Computed values

GGA-PBE run on beta-Sn-type InSb, (100) slab, t_film = 9.0 Å finished: workfunction = 4.44 eV [experiment: InSb (zinc blende, F-43m): work function = 4.77 eV]
WC run on Cd2Sn2GeO8 (P-1, no. 2), vanadium-on-Sn substitution, 1 of 4 replaced finished: net magnetic moment of the simulation cell (spin only) = 0.926 Bohr magnetons, largest on-site spin moment = 0.910 Bohr magnetons
PET-MAD-S 1.6 (machine-learned potential) run on Li2MgSnGe2 (R3m, no. 160), (11-20) slab, t_film = 9.0 Å finished: surface energy = 0.67 J/m^2
r2SCAN meta-GGA run on HfZrSi2O8 (I-4m2, no. 119), In_Si defect (site 2 of 2), 1 of 6 replaced (remark: doubtful: the moment doesn't fit the electron count, so bands are partly filled on this k-mesh) finished: net magnetic moment of the simulation cell (spin only) = 0.644 Bohr magnetons, largest on-site spin moment = 0.095 Bohr magnetons
PET-OMat-S (machine-learned potential) run on AuGaTe2 (R3m), (11-20) surface, 6.8 Å film finished: surface energy = 0.13 J/m^2
r2SCAN meta-GGA run on W2MoSi6 (I4/mmm, no. 139), (110) slab, t_film = 9.1 Å finished: workfunction = 4.29 eV
PBE+D3 run on SiC3 (R3m, no. 160), neutral C_Si defect, biaxial ε∥ = -0.75% in (0001) ({111} in cubic indices), 28 atoms/cell, Si-rich chemical potentials (remark: doubtful: it includes the strain energy of another functional's geometry) finished: defect formation energy = -0.79 eV
MACE-MPA-0 (machine-learned potential) run on Ag2ZnSiSe4 (I-4) finished: bulk elastic modulus = 49 GPa
r2SCAN meta-GGA run on Sr3Si6N2O12 (P-3, no. 147) finished: harmonic mean of the directional hole effective masses = 2.156 m0
r2SCAN meta-GGA run on NbSSe (P3m1, no. 156), neutral V_S defect (site 1 of 4), supercell of 36 atoms (remark: doubtful) finished: N(E) within ~0.4 eV of EF = 0.643 states/eV per atom
GGA-PBE run on AgIn (C2/m, no. 12), (100) slab, t_film = 12.0 Å finished: surface energy = 0.43 J/m^2
GGA-PBEsol run on SrHfSi3O9 (P-6c2) finished: harmonic mean of the directional hole effective masses = 2.827 m0